Simulation summary

Crystal  Symmetry  Case  Functional  ⁶⁹Ga quadrupole coupling constant [MHz]  Atomic spin population (Voronoi partitioning) [electrons]
wurtzite gallium mononitride  P6_3mc  Ca dopant on a Ga site neighboring a S dopant on a N site, charge +1, spin 1/2, about Cs symmetry, nucleus: Ga with 4 N at 1.93 to 1.95 Å, 4.64 Å from the atom with the most spin, mean of 2 alike  PBEsol on HSE06 geometries  -3.98  0.003